| crystal | system | theory | remark | valence band edge E_v of MoS2 referenced to the vacuum level beneath the polar layer [eV] | conduction band offset of MoS2 relative to the polar layer [eV] | conduction band minimum of MoS2 relative to the vacuum level below the polar layer [eV] |
|---|---|---|---|---|---|---|
| MoS2/α-In2Se3 heterostructure (monolayer on polar monolayer) | √7×√7 on 2×2 cells, rotated by 19°, the polar layer strained to fit, the polar layer's dipole away from MoS2, which lies on its sixfold side | HSE06 on r²SCAN+rVV10 geometries | not checked against measurements | -5.151 | 1.436 | -2.984 |